Q: What does LDA give for substitutional bismuth on the lead site in 4H-lead diiodide (25% Bi) (remark: doubtful)?
A: The net spin magnetisation per cell is 0.112 μ_B and the largest on-site spin moment is 0.067 μ_B.

Q: What does r2SCAN give for substitutional niobium on the zinc site in β-NaFeO2-type zinc germanium dinitride (1 in 8) (remark: doubtful: the moment doesn't fit the electron count, so bands are partly filled on this k-mesh)?
A: The net spin magnetisation per cell is 2.037 μ_B and the largest on-site spin moment is 1.394 μ_B.

Q: What does r2SCAN give for a neutral chromium-on-antimony antisite defect in CrMnSb2O8 (Cmmm) (24-atom cell) (remark: not the ground state)?
A: The net spin magnetisation per cell is 15 μ_B and the largest on-site spin moment is 3.038 μ_B.

Task: estimate the PBEsol result for a neutral I vacancy (site 2 of 2) in CuGaCl2I2 (P1) (36-atom cell).
Answer: net spin magnetisation per cell 1 μ_B and largest on-site spin moment 0.221 μ_B

Task: estimate the WC result for a neutral hydrogen interstitial defect in CsC2O2 (C2/m) (40-atom cell).
Answer: net spin magnetisation per cell 1 μ_B and largest on-site spin moment 0.417 μ_B

Q: What does rev-vdW-DF2 give for substitutional phosphorus on the selenium site in Hf2SnS5Se (P3m1) (1 in 4) (remark: doubtful: the moment doesn't fit the electron count, so bands are partly filled on this k-mesh)?
A: The net spin magnetisation per cell is 0.696 μ_B and the largest on-site spin moment is 0.112 μ_B.

Q: What does AM05 give for a neutral monovacancy (site 2 of 3) in elemental silicon (C2/m) (54-atom cell) (remark: doubtful: the moment doesn't fit the electron count, so bands are partly filled on this k-mesh)?
A: The net spin magnetisation per cell is 0.501 μ_B and the largest on-site spin moment is 0.235 μ_B.

Task: estimate the BEEF-vdW result for substitutional hydrogen on the oxygen site (4-fold site) in fergusonite yttrium orthoniobate (C2/c) (1 in 16).
Answer: net spin magnetisation per cell 1 μ_B and largest on-site spin moment 0.604 μ_B

Q: What does r2SCAN+rVV10 give for substitutional sulfur on the iodine site (site 2 of 2) in K2NaYI6 (R3) (1 in 18)?
A: The net spin magnetisation per cell is 1 μ_B and the largest on-site spin moment is 0.641 μ_B.

Q: What does TM give for a neutral sodium vacancy (site 2 of 2) in Na4AgI5 (R-3m) (30-atom cell)?
A: The net spin magnetisation per cell is 0.961 μ_B and the largest on-site spin moment is 0.101 μ_B.

Task: estimate the HISS result for substitutional lead on the nickel site (site 2 of 2) in trilayer nickelate La-438 (1 in 6).
Answer: net spin magnetisation per cell 4 μ_B and largest on-site spin moment 0.892 μ_B

Q: What does PBEsol give for substitutional titanium on the tantalum site in ordered LiTa0.5Nb0.5O3 (R3) (1 in 4)?
A: The net spin magnetisation per cell is 1 μ_B and the largest on-site spin moment is 0.141 μ_B.